Calculated properties

Task: estimate the LAK on r2SCAN geometries result for an O atom (bonded to 2 In, 1 Ga and 1 Zn; 3.52 Å from the defect) at an O vacancy (charge +2; the missing O was bonded to 2 In and 1 Zn; nearest metals Zn at 2.0 Å, In at 2.1 Å, In at 2.3 Å, Zn at 2.7 Å and Zn at 3.1 Å) in a-InGaZnO₄ (remark: such values missed their lab check; a learned potential made the glass).
Answer: ¹⁷O C_Q -2.68 MHz